formula & space group & functional & formation energy per atom [eV/atom] & observed \\
\hline
RbVS2 & C2/c & r2SCAN+rVV10 & -1.30 & - \\
tantalum tungsten osmium selenide (Ta$_9$W$_4$Os$_3$Se$_2$) & P4mm & r2SCAN+rVV10 & -0.32 & - \\
KCuCl3 & Pnma & r2SCAN meta-GGA & -1.36 & KCuCl3 (P21/c): formation enthalpy = -667 kJ/mol, or -1.38 eV/atom (single crystal, 298.15 K) \\
RbOH·2H$_2$O & I4mm & r2SCAN+D3 & -1.24 & RbOH(H2O)2 (phase not stated): formation enthalpy = -250.8 kcal/mol (298 K) \\
sodium cadmium indium telluride (NaCd$_2$InTe$_4$) & I$\bar{4}$ & r2SCAN+rVV10 & -0.59 & - \\
CuHg2InTe4 & I-42m & r2SCAN meta-GGA & -0.28 & - \\
hexagonal Rb$_3$Sb & P6$_3$/mmc & GGA-PBE & -0.37 & - \\
lithium samarium oxide (LiSmO$_2$) & P4/mmm & r2SCAN meta-GGA & -2.91 & - \\
NbBr$_4$F & I4/m & r2SCAN+rVV10 & -1.45 & - \\
strontium nickel zinc silicide (SrNi$_4$ZnSi$_3$) & Cmcm & r2SCAN meta-GGA & -0.50 & - \\
ScHI & R-3m & vdW-DF3-opt2 & -0.96 & - \\
iron uranium oxide (Fe$_2$UO$_6$) & P2$_1$ & r2SCAN meta-GGA & -2.33 & - \\
barium lanthanum bismuth oxide (Ba$_2$LaBiO$_6$) & Fm$\bar{3}$m & r2SCANh & -2.56 & - \\
Cs$_2$GeSi & P$\bar{4}$2m & r2SCAN meta-GGA & -0.01 & - \\
rhodium zinc telluride (Rh$_2$ZnTe) & Fm$\bar{3}$m & r2SCAN meta-GGA & -0.13 & - \\
magnesium aluminum hydride (MgAl$_2$H$_8$) & C2 & vdW-DF-cx & -0.01 & MgAl2H8 (P-3m1): formation enthalpy = -23.1 kcal/mol \\